GGA-PBEsol run on hydroxylated α-Al₂O₃(0001) surface with 15.3 bridging OH groups per nm², band of the O-H stretch of hydrogen-bonded OH bonded to two Al (the lower in wavenumber of 2 such; 2 modes per cell) at the reacting site before the step O-SiMe3* + TiCl4 → O-TiCl3* + SiMe3Cl (earlier: SiMe3(NMe2) binds at O-H and loses NMe2 as HNMe2), 1.4 nm² surface cell (remark: not checked against measurements) finished: infrared intensity (per cell, field normal to the surface) = 2.5 km/mol
binary-encounter-Bethe (BEB) theory on G0W0 levels//ωB97X-D3(BJ) run on gaseous TaF4(NCO), name: tetrafluoro(isocyanato)tantalum (remark: not checked against measurements) finished: peak total electron-impact ionization cross section = 12.6 Å², electron energy at the peak of the ionization cross section = 108 eV
LC-ωPBE-D3(BJ)/SMD//B3LYP-D4 run on Si-N cleavage reaction in silicon nitride wet etching by aqueous H₂F₃⁻ (model cluster Si(NH₂)(OH)₂-N(SiH₃)₂), with 3 extra explicit water molecules and 1 M etchant, via an associative route (remark: this method missed its lab check; the change with temperature is unreliable; probably overstates the barrier, as another protonated group would leave first; ωB97M-V's Si-N barriers are far below those from measured etch rates) finished: log10 of the Eyring rate per bond in s⁻¹ (80 °C, 1 mol/L of etchant) = 7.9
HSE06 at r²SCAN's lattice run on zinc oxide (ZnO), N substituting for O adjacent to a Li interstitial defect, charge 0, Cs symmetry, local vibrational mode: the 2nd highest of 6 (remark: its lab check passed, but had no case like this) finished: harmonic wavenumber = 640 cm-1
rev-vdW-DF2 run on SiHCl₃(ad) → SiCl₃(ad) + H(ad) on Co/Si-terminated CoSi(100) precovered with CO at 3.4 × 10¹⁴ cm⁻², supercell area of 1.17 nm² (remark: an earlier saddle may be higher) finished: Si-H distance in the transition state (breaking bond) = 3.14 Å, magnitude of the transition state's imaginary frequency (rigid slab) = 24 cm-1, net Bader charge on the adsorbate in the transition state = -0.55 e, zero-point correction to the forward barrier = -0.04 eV
r²SCAN+rVV10 on rev-vdW-DF2 geometries run on uncovered (110) surface of TiO₂ with the rutile structure, ordered monolayer of the phosphonic acid C4H11O3P (R-PO(OH)2 → RPO3H* + H*, R = butyl, H* on a surface anion) (remark: not checked against measurements; sensitive to the slab's thickness; a small difference, which magnifies errors; at one density or more, not every molecule is bonded to the surface; at one density or more, protons moved, so the layer isn't quite the equation's product) finished: reaction energy per added molecule (on going from 3.49 to 5.23 per nm², negative if favourable) = -1.3 eV
HSE06 hybrid DFT run on interstitial C near the interface of nitrided SiO2 on 4H-SiC(11-20), 2.3 Å into the 4H-SiC from interface 2, bonded to 1 C + 1 N + 1 Si at charge +2, bonded to 4 Si at charge -1, Fermi level at the VBM of 4H-SiC, against graphite (remark: one site in one model; its depth differs with its charge; not checked against measurements) finished: formation energy (charge +2) = 3.44 eV
r²SCAN+rVV10 run on amorphous phase of HfO₂, reaction Hf-O + H2S → Hf-SH + H-O of one molecule with one Hf-O bond, at one 2.08 Å bond picked for a low transition state and for a low product, with the attacked Hf bonded to 6 O, and the leaving O to 3 Hf at angles of 106° and 147° to the bond, with the molecule beside it, before it reacts (remark: a learned potential made the glass; other bonds change too) finished: distance from the attacked Hf to the leaving O = 2.08 Å, distance from the attacked Hf to the molecule's S = 2.76 Å, distance from the molecule's S to the transferred H = 1.38 Å, distance from the leaving O to the transferred H = 3.04 Å
r²SCAN with half a core hole run on amorphous indium gallium zinc oxide with an atomic ratio of In:Ga:Zn = 4:2:3, O atom (neighbours Zn at 1.92 Å (which has 3 O), Ga at 2.10 Å (5 O), In at 2.10 Å (5 O), In at 2.58 Å (6 O); 3.3 Å from the defect) at an O vacancy (charge 0; the missing O was bonded to 1 In, 1 Ga and 1 Zn; nearest metals Ga at 1.5 Å, In at 1.7 Å, Zn at 2.3 Å, In at 3.2 Å and Zn at 3.4 Å), 1 eV broadening, energies calibrated against the measured ZnO peak (remark: not checked against measurements; a learned potential made the glass) finished: peak cross-section of the O K-edge absorption (1st of 4 peaks) = 1.05 Mb, peak cross-section of the O K-edge absorption (2nd of 4 peaks) = 0.87 Mb, peak cross-section of the O K-edge absorption (3rd of 4 peaks) = 1.03 Mb, peak cross-section of the O K-edge absorption (4th of 4 peaks) = 0.36 Mb
ωB97X-D3(BJ) run on the transition state of the gas-phase ligand exchange MoHCl3 + SiH4 → MoH2Cl2 + SiH3Cl, triplet path finished: Mo-Cl distance (breaking bond) = 2.39 Å, Mo-Cl Mayer bond order (breaking bond) = 0.65, Si-H distance (breaking bond) = 1.74 Å, Si-H Mayer bond order (breaking bond) = 0.37, Mo-H distance (forming bond) = 1.74 Å, Mo-H Mayer bond order (forming bond) = 0.52
rev-vdW-DF2 run on Ni substituting for one Si atom in the top layer of Si/Ti-terminated TiSi(210), cell axes ordered b < c < a (remark: this method missed its lab check on pure metals) finished: substitution energy (Ni taken from ferromagnetic solid Ni, Si returned to solid Si) = 1.73 eV, segregation energy (from the like site 5.0 Å deep, negative if this site is favored) = 0.87 eV
r2SCAN meta-GGA run on gallium arsenide (GaAs), Be substituting for Ga adjacent to N substituting for As, charge -1, C3v symmetry, atom: the defect's Be, with 1 N and 3 As as neighbours finished: single-atom (Einstein) wavenumber (stiffest axis, with all other atoms held) = 436 cm-1, single-atom (Einstein) wavenumber (middle axis, with all other atoms held) = 375 cm-1, single-atom (Einstein) wavenumber (softest axis, with all other atoms held) = 375 cm-1